Calculated properties

compound & space group & case & theory & remark & result \\
\hline
tungsten & Im$\bar{3}$m, no. 229 & ordered alloy formed by replacing 1 out of every 16 W atoms with Si, neutral W15Si cell of symmetry Pm-3m, in tension along [100], other stresses relaxed & r²SCAN & - & true axial stress σ$_{t}$ under 14% tensile strain 26.6 GPa; true axial stress σ$_{t}$ under 15% tensile strain 26.6 GPa; true axial stress σ$_{t}$ under 16.2% tensile strain 26.0 GPa; true axial stress σ$_{t}$ under 17.5% tensile strain 25.1 GPa \\
interstitial Ga in amorphous HfO$_{2}$ & - & charge +3, mean over cells & r2SCAN+rVV10 on r2SCAN geometries & not checked against measurements; a learned potential made the glass; may be too low, as a lower state was found; a lower path may be missing; a saddle is unconfirmed & barrier to diffuse 10 Å from its lowest-energy site 3.74 eV \\
gaseous TaCl3(OiPr) & - & name: trichloro(isopropoxo)tantalum & G0W0@ωB97X-D3(BJ)//ωB97X-D3(BJ) & not checked against measurements & IE of occupied level 7, numbered from the top with degenerate levels merged 12.5 eV; IE of occupied level 8, numbered from the top with degenerate levels merged 12.9 eV; IE of occupied level 9, numbered from the top with degenerate levels merged 13.2 eV; IE of occupied level 10, numbered from the top with degenerate levels merged 13.6 eV; IE of occupied level 11, numbered from the top with degenerate levels merged 13.8 eV; IE of occupied level 12, numbered from the top with degenerate levels merged 13.9 eV \\
4H-silicon carbide & - & $\mathrm{Ca_{Si}}$, 4H polytype, charge 0, spin 1, on the quasi-cubic site of Si, about Cs symmetry, nucleus: Si with 4 C at 1.85 to 1.88 Å, 1.85 Å from the atom with the most spin, mean of 2 alike & HSE06 & the isotropic part lacks core polarization & weakest principal silicon-29 hyperfine coupling 13.5 MHz; ²⁹Si A-tensor principal component of second-largest magnitude 14.0 MHz; ²⁹Si principal hyperfine coupling constant of largest magnitude 14.1 MHz \\
amorphous oxide with a metal composition of In:Ga:Zn = 3:1:2 & - & In atom (bonded to 5 O; 3.73 Å from the defect) at an O vacancy (charge +2; the missing O was bonded to 2 In and 1 Zn; nearest metals Zn at 2.2 Å, In at 2.6 Å, In at 2.6 Å, Zn at 2.9 Å and In at 3.1 Å) & r²SCAN & not checked against measurements; a learned potential made the glass; without the cell's charged background, about 0.2 eV higher per unit of positive charge; with the core hole its sign may differ & In 1s XPS binding energy shift (initial-state approximation) referenced to the mean of all In sites in the defect-free film 0.27 eV; initial-state In 1s core-level binding energy shift relative to the same atom in the defect-free structure 0.10 eV \\
P diffusion along the coincidence interface of Rh(111) with Al-terminated α-Al2O3(0001) & - & matched at 3:1 surface cells, rotated by 30°, Al2O3 strained by -2.2% and -2.2% & RPBE & the same calculation in r2SCAN missed its lab check; an idealized interface; the cell's two interfaces act on each other across the thin layer & Q ∥ [$\bar{1}$01] (incl. any defect formation) 1.27 eV; Q ∥ [1$\bar{2}$1] (incl. any defect formation) 1.27 eV; activation energy difference relative to bulk diffusion, along the easiest direction -0.63 eV; minimum Q$_{gb}$ plus segregation energy, relative to lattice diffusion -1.53 eV \\
bare β-Ga2O3(010) & - & Ge atom (in GeH3; bonded to 3 H, and to O of the surface) of reacted GeH4 (split into GeH3 (on O) and H (on Ga)), coverage 0.73 per nm² & r2SCAN ΔSCF on r2SCAN+rVV10 geometries & its lab check passed, but had no case like this; the surface is metastable, as it has a lower form; a 3p hole stands in for the 3d one; other products may be lower & Ge 3d5/2 core ionization energy (relative to the vacuum level of the surface with no adsorbate, calibrated using one experimental peak) 36.99 eV \\
OsAl & Pm-3m & Zr migration by the vacancy mechanism, starting from Zr on Os's site and a vacancy of Os, whose lowest pair has Zr moved to Al's site, rich limits set by the pure elements or spontaneous vacancies, ignoring other compounds & optB86b-vdW on r2SCAN geometries & the same calculation in r2SCAN missed its lab check; an upper bound; diffusion in real samples may be far faster & Os-rich activation energy for diffusion via equilibrium vacancies 4.11 eV; Al-rich activation energy for diffusion via equilibrium vacancies 3.37 eV \\
magnesium- and titanium-codoped wurtzite GaN, with 8.33% and 8.33% of cation sites occupied, respectively & - & (0001) film at 0% biaxial strain, one quasi-random Ga40Mg4Ti4N48 cell, uniform polarization reversal through the layered hexagonal structure & PBEsol & not checked against measurements & switching barrier E$_{b}$ 432.1 meV per formula unit; end-point energy difference of the switching path (final minus initial) at fixed dopant arrangement 3.0 meV per formula unit; c-axis spontaneous polarization, half the polarization change on switching 130.6 μC/cm2 \\
wurtzite aluminum nitride & - & $\mathrm{Ca_{Al}}$-$\mathrm{Zn_{Al}}$, charge +1, spin 3/2, about Cs symmetry, nucleus: Al with 4 N at 1.86 to 1.89 Å, 3.97 Å from the atom with the most spin, mean of 2 alike & r2SCAN on HSE06 geometries & a state with opposed spins is lower; the ground state is unsure; the isotropic part lacks core polarization & ²⁷Al Fermi contact coupling A$_{iso}$ -8.25 MHz; ²⁷Al dipolar hyperfine coupling b (A$_{∥}$ = a$_{iso}$ + 2b) 0.23 MHz \\
adsorbate-free Co (0001) facet & - & surface Co atom (bonded to 9 Co, and to I and Hf of the adsorbate; level with the adsorbate-free surface's top heavy atom; one of 2 alike) beside intact adsorbed HfI4, coverage 1.19 per nm² & r2SCAN on r2SCAN+rVV10 geometries & - & Bader charge on Co in the ground state -0.09 e; Bader charge on Co in the core-hole state, including the charge of the hole -0.15 e; ground-state spin moment on the cobalt atom 1.68 μB; Co local spin moment in the core-ionized state 0.38 μB \\
aminated monoclinic HfO2(001), with 3.8 bridging NH2 and 3.8 bridging OH per nm² & - & reaction N-H* + HfCl4 → N-HfCl3* + HCl (first ligand exchange), 1.06 nm² cell & HSE06-D3(BJ)//r2SCAN+rVV10 & r2SCAN+rVV10 missed its lab check on barriers; other bonds change too; the path ends above the lowest product, and the step's own rise may be far lower & ΔE‡_overall, largest rise from any state to a subsequent one, desorption step included 2.18 eV \\